Simulation summary

a-InGaZnO₄, O atom (neighbours Zn at 1.97 Å (which has 5 O), In at 2.17 Å (4 O), In at 2.17 Å (5 O), In at 2.21 Å (5 O); 3.07 Å from the defect) at an O vacancy (charge +1; the missing O was bonded to 2 In, 1 Ga and 1 Zn; nearest metals In at 2.1 Å, In at 2.2 Å, Ga at 2.4 Å, Zn at 2.5 Å and In at 3.2 Å); LAK on r²SCAN geometries (remark: a learned potential made the glass; this form is never the stable one in HSE06); s-like net spin within the atom's PAW radius 0.009 electrons; p-orbital spin population in the atom's PAW sphere 0.075 electrons